First-principles data

SCAN run on Ba2HfZrO6 [P4/mmm, No. 123], -1.6% biaxial strain in the (110) plane finished: theoretical band gap = 3.8 eV
HSE06 run on Cu2STe [Cm, No. 8] finished: theoretical band gap = 0.0 eV
PBEsol run on InGa2PBi2 [I-4m2, No. 119], -1.5% biaxial strain in the (001) plane finished: theoretical band gap = 0.0 eV
PBE run on Zr2Al [I4/mcm, No. 140], +1% biaxial strain in the (001) plane, other dimensions held finished: theoretical band gap = 0.0 eV; vs observed: unstrained Zr2Al (phase not stated): band gap 0 eV (metallic, no gap)
LDA run on Sn2CGe [R3m, No. 160], -1% uniaxial strain along [1-100] finished: theoretical band gap = 0.0 eV
PBE run on Al2AsSb [F-43m, No. 216] finished: theoretical band gap = 0.5 eV
PBEsol+SOC run on In2AlP2As [P3m1, No. 156] finished: theoretical band gap = 0.5 eV
PBE run on Hf2NbNiSi4 [Pm] finished: theoretical band gap = 0.0 eV